* YVN2 (space group R-3m): PBEsol (remark: without LO-TO splitting) maximum zone-center phonon frequency (no LO-TO splitting) 598 cm^-1
* MgCdSTe (space group P3m1), +1% uniaxial strain along [0001], other dimensions held: PBEsol+D3(BJ) E(ε) − E(0) 0.667 meV atom⁻¹, uniaxial stress (tension positive) 0.760 GPa
* ordered Hf0.5Zr0.5O2 (space group #65): PET-MAD-S 1.6 (machine-learned potential) directionally averaged lattice thermal conductivity κ_L at 300 K 19.94 W/(m K), isotropic average of the lattice thermal conductivity tensor at 300 K in the absence of isotopic disorder 20.13 W/(m K)
* TiTa4 (space group #166): PET-OMAD-S (machine-learned potential) C44 22.23 GPa, ν (Hill average) 0.424, polycrystalline longitudinal elastic wave velocity v_l 3.634 km s⁻¹, speed of sound (shear waves, polycrystal) 1.319 km s⁻¹, elastic-constant Debye temperature T_D 172.2 K
* RbNa2CuS2 (space group I4/mmm): r2SCAN+D4 calculated E_g 2.35 eV
* NaAlI4 (space group I-4): DD-RSH-CAM calculated E_g 6.41 eV
* KLa2NbO6 (space group #12), (001)-plane biaxial strain: +2%, cell clamped out of plane: PET-MAD-S 1.6 (machine-learned potential) (remark: without LO-TO splitting) maximum zone-center phonon frequency (no LO-TO splitting) 751 cm^-1
* In2BiSe (space group #166): r²SCAN ΔH_f -0.23 eV/atom
* TiAl3-type Pd3In (space group I4/mmm), +2.25% uniaxial strain along [110]: PBEsol (remark: without LO-TO splitting) maximum zone-center phonon frequency (no LO-TO splitting) 205 cm^-1
* AuAsO4 (space group #15): PBEsol (remark: doubtful: it relaxed to a cell whose proportions differ from the given one's by over 8%) elastic-constant Debye temperature T_D 195.2 K
* Pb2Bi2STe4 (space group #160): mBEEF (remark: doubtful: it includes the strain energy of another functional's geometry) ΔH_f -0.27 eV/atom
* RbMoF6 (space group R-3): LDA magnetic moment 0.12 μB per atom